First-principles data

HSE12s+SOC gives ZnGeSb (P3̄m1, #164) a computed bandgap energy of 0.00 eV.
MN12-SX predicts that Sr₄Sb₂O (I4mm, #107) (-2% axial strain in the [001] direction) has a computed bandgap energy of 1.59 eV.
DFT-PBEsol gives AlPdNiIn (F4̄3m, #216) an E_form of -0.46 eV atom⁻¹.
DFT-PBEsol gives PbCdSSe (C2/m, #12) (remark: doubtful) an electron effective mass of 0.22 m_e.
DFT-PBEsol gives Cd2MgCaSe4 (P2/m) an aggregate shear-wave velocity V_S of 2.338 km s⁻¹ and a Debye temperature derived from elastic moduli of 274.7 K.
MACE-MPA-0 (machine-learned potential) gives Ca₂AuAg (P4/mmm, #123) a G_VRH of 19.47 GPa, an isotropic Young's modulus in the Voigt–Reuss–Hill (VRH) scheme of 49.82 GPa, an elastic stiffness constant C11 of 63.93 GPa, an elastic stiffness constant C12 of 22.32 GPa, an elastic stiffness constant C13 of 26.24 GPa and an elastic stiffness constant C33 of 60.91 GPa.
TASK gives ordered Hf₀.₅Ti₀.₅PdW (Imm2, #44) a density of electronic states g(E) within roughly 0.2 eV on either side of the Fermi level of 0.876 states/eV per atom.
MS2 predicts that BaAuGa₂Si (I4mm, #107) has an average volume per atom of 21.7 Å³/atom.